{"formula": "Ca-doped polar orthorhombic HfO2 (Pca2₁) with Ca on 3.12% of cation sites and charge-compensating vacancies on 1.56% of O sites", "case": "stress-free, one Hf31CaO63 SQS, monodomain, 1 = long axis, 3 = polarization direction with fluorite as the nonpolar reference", "xc": "DFT (LDA)", "remark": "not checked against measurements", "elastic stiffness coefficient c11 (Voigt notation) [GPa]": 412, "elastic stiffness coefficient c22 (Voigt notation) [GPa]": 401, "elastic stiffness coefficient c33 (Voigt notation) [GPa]": 395, "elastic stiffness coefficient c23 (Voigt notation) [GPa]": 137, "elastic stiffness coefficient c13 (Voigt notation) [GPa]": 135, "elastic stiffness coefficient c12 (Voigt notation) [GPa]": 168}
{"formula": "Ba-doped polar orthorhombic Hf0.5Zr0.5O2 (Pca2₁) with Ba on 3.12% of cation sites and charge-compensating vacancies on 1.56% of O sites", "case": "(001) layer strained biaxially by +3%, random alloy modelled by a single Zr16Hf15BaO63 SQS, no domain walls, long axis as 1 and polarization direction as 3, fluorite taken as the nonpolar reference", "xc": "DFT (LDA)", "remark": "not checked against measurements", "elastic stiffness coefficient c11 (Voigt notation) [GPa]": 215, "elastic stiffness coefficient c22 (Voigt notation) [GPa]": 327, "elastic stiffness coefficient c33 (Voigt notation) [GPa]": 316, "elastic stiffness coefficient c23 (Voigt notation) [GPa]": 97, "elastic stiffness coefficient c13 (Voigt notation) [GPa]": 66, "elastic stiffness coefficient c12 (Voigt notation) [GPa]": 51}
{"formula": "Ba-doped polar orthorhombic ZrO2 (Pca2₁) with Ba on 3.12% of cation sites and charge-compensating vacancies on 1.56% of O sites", "case": "(111) layer strained biaxially by -2%, random alloy modelled by a single Zr31BaO63 SQS, no domain walls, long axis as 1 and polarization direction as 3, fluorite taken as the nonpolar reference", "xc": "DFT (LDA)", "remark": "not checked against measurements", "elastic stiffness coefficient c11 (Voigt notation) [GPa]": 414, "elastic stiffness coefficient c22 (Voigt notation) [GPa]": 358, "elastic stiffness coefficient c33 (Voigt notation) [GPa]": 328, "elastic stiffness coefficient c23 (Voigt notation) [GPa]": 117, "elastic stiffness coefficient c13 (Voigt notation) [GPa]": 136, "elastic stiffness coefficient c12 (Voigt notation) [GPa]": 176}
{"formula": "cation-codoped polar orthorhombic ZrO2 containing Si (6.25% of cation sites) and Ce (6.25% of cation sites)", "case": "stress-free, one Zr28Si2Ce2O64 SQS, monodomain, 1 = long axis, 3 = polarization direction with fluorite as the nonpolar reference", "xc": "DFT (PBEsol)", "remark": "not checked against measurements", "elastic stiffness coefficient c11 (Voigt notation) [GPa]": 288, "elastic stiffness coefficient c22 (Voigt notation) [GPa]": 317, "elastic stiffness coefficient c33 (Voigt notation) [GPa]": 325, "elastic stiffness coefficient c23 (Voigt notation) [GPa]": 118, "elastic stiffness coefficient c13 (Voigt notation) [GPa]": 96, "elastic stiffness coefficient c12 (Voigt notation) [GPa]": 105}